DFT results

Compound & System & Theory & Remark & Quadrupole coupling C_Q of ¹¹⁵In [MHz] & Field-gradient asymmetry η \\
\hline
low-density amorphous InGaZnO$_4$ (4.75 g/cm³) & In atom (with a share of the trapped electrons; neighbours O at 2.01, 2.18 and 2.21 Å; nearest metal In at 2.77 Å; 2.19 Å from the defect) at an O vacancy (charge 0; the missing O was bonded to 2 In and 1 Zn; nearest metals In at 2.1 Å, In at 2.2 Å, Zn at 2.5 Å, Zn at 2.8 Å and Zn at 3.6 Å) & LAK on r2SCAN geometries & such values missed their lab check, which had only other elements; a learned potential made the glass & -378 & 0.77 \\